Q: What does RPBE//r²SCAN+rVV10 give for the reaction O-AlH2(NEtMe2)* + H2O → O-AlH(OH)(NEtMe2)* + H2 (co-reactant's ligand exchange; following O-H* + AlH3(NEtMe2) → O-AlH2(NEtMe2)* + H2; the grafted Al is bonded to one O of the surface) on α-cristobalite SiO2(101) surface with 4.9 single silanol groups/nm² (slab area 1.63 nm² per cell) (remark: r2SCAN+rVV10 missed its lab check on barriers)?
A: The activation barrier (from the adsorbed state) is 0.79 eV, the transition-state energy (relative to the separated reactants) is 0.40 eV and the reverse barrier (from the adsorbed products) is 1.62 eV.

Task: estimate the r²SCAN ΔSCF result for La on Al's site next to Mg on Al's site in alpha-Al2O3 (R-3c) (charge -1, atom: Al with 6 O at 1.79 to 1.99 Å, 2.8 Å from the defect) (remark: such values missed their lab check, which had only other elements).
Answer: core-level Al 2p binding-energy shift (relative to the perfect crystal) -0.60 eV, initial-state part of the Al 2p shift (relative to the perfect crystal) -0.60 eV and final-state (screening) part of the Al 2p shift (relative to the perfect crystal) 0.00 eV

Q: What does rev-vdW-DF2//r²SCAN+rVV10 give for a neutral Sb atom on Si's site in adsorbate-free Si(001)-(2×1) strained biaxially by −1.5% in the surface plane (periodic surface cell, 2.29 nm²) (remark: r2SCAN+rVV10 missed its lab check; may include the trapping of the dopant's carrier; the reference's carrier lies at the surface, so it depends on that one's depth)?
A: The segregation energy from the ninth atomic layer to the second atomic layer (negative if favourable) is -0.50 eV.

Task: estimate the PBEsol on r²SCAN geometries result for iridium diffusion via vacancies in cobalt disilicide (CoSi2) (Fm-3m) (replacing cobalt, with a cobalt-site vacancy as its partner) (remark: not checked against measurements).
Answer: solute-vacancy binding energy (positive if they attract) 0.01 eV

Q: What does DFT-r2SCAN give for a Zn atom (bonded to 4 O; 2.35 Å from the defect) at an O vacancy holding one H (charge -1; as H on metal; the missing O was bonded to 1 In and 3 Zn; nearest metals Zn at 1.9 Å, Zn at 2.0 Å, Zn at 2.1 Å, In at 2.6 Å and Zn at 3.1 Å) in amorphous In-Zn-O with In:Zn = 1:5 (remark: such values missed their lab check; a learned potential made the glass; metals trap two of the electrons, and in HSE06 such forms are almost never as stable as charge +1)?
A: The quadrupole coupling C_Q of ⁶⁷Zn is 29.6 MHz and the field-gradient asymmetry η is 0.60.

Task: estimate the HISS result for N_O in o-hafnium oxide (Pca2_1) (O sublattice position coordinated by 3 Hf atoms, mean separation 2.10 Å, total spin magnetization 0 μB (charge state +1), 1 μB (charge state 0)).
Answer: mass-weighted displacement ΔQ between the charge states (+1/0) 6.20 amu^½ Å and largest displacement of an atom between the charge states (+1/0) 0.85 Å

Q: What does dielectric-dependent range-separated hybrid r²SCAN give for Cl substituting for an inner S atom in freestanding single-layer TiS3 (remark: depends on the cell's size; such values missed their lab check)?
A: The transition level above valence band (+1/0) is 0.83 eV, the transition level below conduction band (+1/0) is 0.68 eV and the transition level relative to the vacuum level (+1/0) is -5.20 eV.

Q: What does DFT-HSE06 give for Fe_Si in 3C-silicon carbide (3C polytype, charge 0, spin 2, about C3v symmetry, nucleus: C with 4 Si at 1.88 to 1.89 Å, 4.75 Å from the atom with the most spin, mean of 3 alike) (remark: may be spin-contaminated)?
A: The principal ¹³C hyperfine value (smallest in size) is 0.94 MHz, the principal ¹³C hyperfine value (middle in size) is 0.98 MHz, the principal ¹³C hyperfine value (largest in size) is 1.50 MHz and the core-polarization part of the isotropic ¹³C hyperfine coupling is 0.03 MHz.

Q: What does HISS give for the (P_Ge + V_Ge) complex in diamond-cubic germanium (spin magnetic moments of 1 and 0 μB in charge states -2 and -3, respectively) (remark: such values missed their lab check)?
A: The relaxation energy (charge -2, from the geometry of charge -3) is 0.11 eV, the Huang Rhys factor (charge -2, from the geometry of charge -3) is 9.1, the effective phonon energy (charge -2, along the -2/-3 configuration coordinate) is 12 meV, the relaxation energy (charge -3, from the geometry of charge -2) is 0.13 eV, the Huang Rhys factor (charge -3, from the geometry of charge -2) is 11 and the effective phonon energy (charge -3, along the -2/-3 configuration coordinate) is 12 meV.

Task: estimate the ωB97X-D3(BJ) result for the transition state for the gas-phase protolysis reaction SiHI2NH2 + NH3 → SiI2(NH2)2 + H2 (singlet pathway).
Answer: magnitude of the imaginary frequency 1508 cm-1, Si-H distance (additional bond between the two reactants) 1.86 Å, Si-H Mayer bond order (additional bond between the two reactants) 0.20 and total Hirshfeld charge on the first reactant's atoms -0.17 e

Q: What does ωB97M-V/SMD//B3LYP-D4 give for the aqueous cleavage of the Y-O bond of Y(OH)2(H2O)-OSi(OH)3 (a cluster model of a silicate of Y) by HF with H3O⁺ (3 further explicit waters, etchant at 1 mol/L, its parts already together, a path on which the metal first binds the new group) (remark: this method missed its lab check; includes the metal's uptake of water; the metal may hold too few waters; forms with a further bridge, which can be much lower, were left out)?
A: The Gibbs energy of the reactant complex relative to the separated reactants (25 °C) is -173.3 kJ/mol, the Gibbs energy of the first transition state relative to the separated reactants (Y-F forms, 25 °C) is -148.4 kJ/mol, the Gibbs energy of the intermediate relative to the separated reactants (with the bond whole and a new group other than water on the metal, 25 °C) is -184.6 kJ/mol, the Gibbs energy of the second transition state relative to the separated reactants (Y-O breaks, 25 °C) is -138.4 kJ/mol and the Gibbs energy of the product complex relative to the separated reactants (25 °C) is -159.9 kJ/mol.

Q: What does TASK give for Ni on Si's site near the interface of pseudomorphic Si0.75Ge0.25 on Si(001) (2.1 Å into the Si0.75Ge0.25 from interface 1, at a site bonded to 4 Si) (remark: one site in one model)?
A: The effective correlation energy U (charge 0) is 0.48 eV and the effective correlation energy U (charge -1) is 0.43 eV.